crystal & system & method & remark & net GPC (Ir, 100 °C) [atoms/nm²] & net GPC (Ir, 300 °C) [atoms/nm²] & net GPC (Ir, 400 °C) [atoms/nm²] \\
\hline
thermal ALD Ir on Ir(111), pulse sequence IrF6 → CH3CH2I → H2 & doses: 10 Pa for 2 s then 100 Pa for 10 s then 100 Pa for 10 s, with 5 s purges & a mean-field microkinetic model on rev-vdW-DF2 (worse than guessing on published processes) & this model missed its lab check; whether it grows is reversed if a metal atom can join or leave the film with one halogen; no growth of Ir; that may be false, as this functional puts deposition too far uphill & 0.00 & 0.00 & 0.0052 \\